First-principles data

With RPBE//rev-vdW-DF2, we obtain for Si2Cl6 adsorbed on Ni/Si-terminated NiSi(111) precovered with 1.9 acac per nm² (1.54 nm² cell, acac: acetylacetonate) (remark: the same calculation in rev-vdW-DF2 missed its lab check on clean surfaces) an adsorption energy (negative if bound) of 0.42 eV.
With r2SCAN+rVV10, we obtain for the band of the Hf-Cl stretch of Cl bonded to Hf (2 modes per cell) at the reacting site after the step HfCl4 → HfCl3* + Cl* on pristine Pt(111) slab (1.1 nm² cell) (remark: the product may have lower forms) a mean length of the stretching bonds of 2.331 Å and a Cartesian force constant between the bond's two atoms (along the bond) of 12.9 eV/Å².
With r2SCAN+rVV10//rev-vdW-DF2, we obtain for RhF₃ on the Al/Rh-terminated (110) surface of RhAl at an initial C coverage of 7.9 atoms nm⁻² (1.01 nm² cell) (remark: the same calculation in rev-vdW-DF2 missed its lab check on clean surfaces; the surface itself rearranges; a bond is so stretched that an adsorbate may be little more than its pieces; the layer rearranges into a lower form than its reference; an adsorbed state may be short-lived; may include a further rebuilding of the surface; the layer is metastable) an adsorption energy (negative if bound) of -9.05 eV.
With optB88-vdW//rev-vdW-DF2, we obtain for the reaction Co(acac)2(g) + 0.6735 SiH(CH3)3(g) → Co(s) + 0.6735 Si(CH3)3(OC(CH3)(CHC(CH3)(O)))(g) + 0.9388 CHCCHCO(g) + 6/7 CO2(g) + 2.02 CH4(g) (acac: acetylacetonate) (remark: this method missed its lab check, putting depositions too far uphill) an electronic reaction energy of 1.83 eV, a reaction free energy with each gas at 1 bar (200 °C) of -0.62 eV, a reaction free energy with each gas at 1 bar (300 °C) of -1.09 eV and a reaction free energy with each gas at 1 bar (400 °C) of -1.55 eV.
With RPBE, we obtain for HfO2 (Pca21) (polar orthorhombic structure, axes b < c < a, in shear on (001) along [100], other stresses relaxed) a true shear stress (at 1.4% shear strain) of 0.91 GPa, a true shear stress (at 2.4% shear strain) of 1.51 GPa, a true shear stress (at 3% shear strain) of 1.75 GPa, a true shear stress (at 3.5% shear strain) of 1.91 GPa and a true shear stress (at 3.9% shear strain) of 1.91 GPa.
With optB88-vdW on rev-vdW-DF2 geometries, we obtain for an ordered monolayer of the carboxylic acid C8H8O2 (R-COOH → RCOO* + ½ H2, R = benzyl) on pristine (111) facet of Au (3.92 molecules per nm², 2 per cell) (remark: not checked against measurements; noisy by about 0.05 eV; without the herringbone reconstruction) a work function of the uncoated surface of 5.51 eV.
With r²SCAN, we obtain for an O atom (bonded to 1 In, 2 Ga and 1 Zn; 3.68 Å from the defect) at interstitial H (charge -1; as a hydroxyl; nearest metals Ga at 2.4 Å, In at 2.8 Å, Zn at 2.9 Å, Zn at 3.0 Å and Ga at 3.6 Å) in amorphous In-Ga-Zn-O (In:Ga:Zn = 3:2:1) (remark: such values missed their lab check; a learned potential made the glass; it may ionize in a larger cell; metals trap two of the electrons, and in HSE06 such forms are almost never as stable as charge +1; includes a lasting rearrangement of the glass) a quadrupole coupling C_Q of ¹⁷O of -2.85 MHz and a field-gradient asymmetry η of 0.39.
With LAK on r2SCAN geometries, we obtain for a Zn atom (bonded to 4 O at 1.91 to 2.07 Å) in non-crystalline Ga-Zn oxide of metal composition Ga:Zn = 1:2 (defect-free, quenched sample 4) (remark: such values missed their lab check; a learned potential made the glass) a quadrupole coupling C_Q of ⁶⁷Zn of 32.2 MHz.
Calculations on the dissociation of adsorbed TiF₃ into adsorbed TiF₂ and F on Si/Ti-terminated C54 TiSi₂(131) (a < b < c setting) with optB88-vdW//rev-vdW-DF2 (remark: this method puts whole depositions too far uphill) yield a reaction energy (each species adsorbed separately) of -0.06 eV.
Calculations on Sn diffusion via vacancies in MoN (molybdenum nitride) (Pnma) (on Mo's site, paired with a vacancy of Mo, axes b < c < a) with PBEsol on r2SCAN geometries (remark: not checked against measurements; the perfect host can distort, which makes this less sure; a structure wasn't relaxed in its final electronic state) yield a solute-vacancy binding energy (positive if they attract) of 1.05 eV.
Calculations on the etch step *RuF3 + *F → RuF4(g) (the Ru is an adatom, and takes F from the terrace) on Ru(10-10) with 1.1 F per nm² on its terrace (0.92 nm² cell) with r2SCAN+rVV10 (remark: r2SCAN+rVV10's magnetism here may be an artefact; the initial surface has a lower form; the open-shell product is less sure) yield a zero-point correction to the reaction energy (to the separated products) of 0.00 eV.
Calculations on a cluster of 4 silver atoms on a silanized, (101)-oriented α-cristobalite SiO₂ substrate with 2.4 trimethylsilyloxy and 2.4 OH groups per square nanometre (lowest form found, unreacted with the surface) with rev-vdW-DF2 (remark: the same calculation in r2SCAN+rVV10 missed its lab check; may include a change of the surface itself; an atom lies within the surface; a cluster changed between flat and heaped in this method; the flat form isn't level) yield an energy per atom relative to the bulk metal of 1.35 eV, a binding energy per atom against free atoms (positive if bound) of 1.41 eV and an energy to split into adsorbed clusters of 2 and 2 atoms of 0.80 eV.
With HSE06 ΔSCF on r2SCAN geometries, we obtain for a Zn atom (neighbours O at 1.95, 1.97, 1.99 and 2.02 Å; nearest metal Zn at 2.90 Å; 2.44 Å from the defect) at interstitial H (charge +1; as a hydroxyl; nearest metals Zn at 2.4 Å, Zn at 2.6 Å, Zn at 3.1 Å, Ga at 3.1 Å and Zn at 3.1 Å) in non-crystalline Ga-Zn oxide of metal composition Ga:Zn = 1:5 (remark: not checked against measurements; a learned potential made the glass; without the cell's charged background, about 0.2 eV higher per unit of positive charge) a core-level Zn 2p binding-energy shift (relative to its element's mean in the defect-free film) of 0.27 eV.
With LC-ωPBE, we obtain for the •Si≡Si3 defect near the HfSiO₄/Si(001) interface (0.6 Å into the Si from interface 1, the upper (001) face of Si against HfSiO4, total charge 0, reaction: Si• + H2S → Si-SH + H) (remark: one path at one site in one model; the released atom ends up bonded, not free; an end point may not be fully relaxed; the path dips below its start; not checked against measurements) an energy of the initial state relative to the neutral dangling bond alone and H2S in the gas of 0.60 eV.
With HSE06, we obtain for a defect pair of a Te substitutional and a Pt substitutional (Te_Si–Pt_Si) in diamond cubic Si (Fd3̄m) (charge +1, spin 1/2, about Cs symmetry, nucleus: Si with 3 Si at 2.32 to 2.36 Å and 1 Pt at 2.33 Å, 2.33 Å from the atom with the most spin) (remark: the isotropic part lacks core polarization) an isotropic ²⁹Si hyperfine coupling a of -92.1 MHz and an axial ²⁹Si hyperfine coupling b (A∥ = a + 2b) of -23.7 MHz.
Calculations on a Si atom (bonded to 3 O at 1.63 to 1.66 Å and 1 Si at 2.56 Å; 1.4 Å from the defect's centre; 3.2 Å into the amorphous SiO2 from the interface) at an O vacancy (charge 0; 2.2 Å into the amorphous SiO2 from the interface) in a stack of SiO2 on Si0.75Ge0.25(001) strained to Si with r2SCAN ΔSCF on HSE06 geometries (remark: atoms' shifts narrowly missed their lab check; one small model of the interface; the alloy is an ordered stand-in; the frozen core made Si's shifts 12% too large in test molecules) yield a core-level Si 2p binding-energy shift (relative to the same atom without the defect) of -0.82 eV.